DFT results

r2SCAN gives F_i[0] in PbFCl-type BaFI (24-atom supercell) (remark: doubtful) a total magnetic moment per cell of 0.333 μ_B and a max. atomic spin moment ms of 0.079 μ_B.
vdW-DF-cx gives W substituting for V in VAgGa (space group P4/nmm) (1 in 8) an average DOS within approximately ±0.4 eV of the Fermi level of 0.484 states/eV per atom.